DFT results

According to r2SCAN, Ge5 Sn1 (space group Imm2) has a distance from Ge to its farthest first-shell neighbor of 2.647 Å.
According to r2SCAN, ε1-Cu3Ge (space group Pmmn) (-1.5% biaxial strain in the (001) plane) has a distance from Ge to its farthest first-shell neighbor of 2.691 Å and a relative change in the (001) interplanar spacing of 1.850 %.